Computed values

W-Co-Al compound WCo2Al [P4/mmm, tetragonal]; PET-OMat-S (machine-learned potential); cell volume per atom: 13 Å³ per atom
BaCaAl4Pb2Si2 [P3m1, trigonal], 2 + 2 superlattice; DFT (PBE); cell volume per atom: 26 Å³ per atom
ordered Mo0.5W0.5N [P3m1, trigonal], 4 + 4 superlattice; PET-OMat-S (machine-learned potential); cell volume per atom: 10 Å³ per atom
Pb4GeCSn2 [P3m1], 1 + 1 superlattice; DFT (PBE); cell volume per atom: 33 Å³ per atom
ordered Hf0.5Zr0.5O2 [Pmma, orthorhombic], 2 + 2 superlattice; DFT (PBE); cell volume per atom: 14 Å³ per atom
ZrNbCN [R3m]; DFT (PBEsol); cell volume per atom: 11 Å³ per atom
AlInGa2N2As2 [Pc, monoclinic], 2 + 2 superlattice; WC; cell volume per atom: 18 Å³ per atom
Cd2STe [P3m1]; Stillinger-Weber (force field); cell volume per atom: 29 Å³ per atom